BiAsTeSe<sub>2</sub> (R3m, rhombohedral) by r²SCAN + SOC (remark: The undoped crystal's own electrons and holes change the coefficient by 10 μV/K or more up to 10¹⁸ per cm³ at 300 K, up to 10¹⁹ at 600 K and up to 10²⁰ at 900 K, and the second set's often at heavier doping and lower temperature too. Those values, of which some even have their sign reversed, hang on the gap, and on giving electrons and holes the same relaxation time. r2SCAN usually makes a gap too narrow. HSE06 gives these bands a gap of 0.24 eV) → 300 K conductivity-to-relaxation-time ratio (undoped) 0.064 ×10¹⁸ per Ω m s, 600 K conductivity-to-relaxation-time ratio (undoped) 0.69 ×10¹⁸ per Ω m s, 900 K conductivity-to-relaxation-time ratio (undoped) 2.3 ×10¹⁸ per Ω m s